{"formula": "Ru4SnTe2Zr3", "sg": "P3m1", "xc": "DFT-r2SCAN", "bulk modulus [GPa]": 164}
{"formula": "BiBrO2Ra", "sg": "C2/m", "xc": "vdW-DF3-opt2", "volume [Å³/atom]": 24.2}
{"formula": "MnO6V2", "sg": "I4/mmm", "xc": "r²SCAN+U", "density [g/cm³]": 1.63, "energy above competing phases [meV/atom]": 66}
{"formula": "B2C2La", "sg": "P4/mbm", "xc": "DFT-r2SCAN", "density of C p states at the Fermi level [per eV per atom of any kind]": 0.020}